Calculated properties

In₃CuPd₂La₃ in P6̄2m / PET-OMAD-S (machine-learned potential) / single-crystal elastic constant C44 49.48 GPa / Voigt-Reuss-Hill Poisson ratio ν_VRH 0.320 / polycrystalline P-wave velocity 3.817 km s⁻¹ / shear sound speed (polycrystalline) 1.962 km s⁻¹ / ΘD (elastic) 230.2 K
Zr5MoRh4 in P4/mmm, (110) surface, 9.3 Å film / HSE / calculated band gap Eg 0.00 eV
Sn₄Mg₂Sr in P1̄, Ga substituting for Sn (site 4 of 4), sublattice concentration 1/16 / GGA-PBEsol / energy of substitution -0.02 eV
MgMnO2 in P21/m, neutral Mn-on-Mg antisite (site 2 of 2), 32-atom cell, from the pure elements / GGA-PBEsol (remark: doubtful: two programs disagree under PBEsol) / formation enthalpy 3.10 eV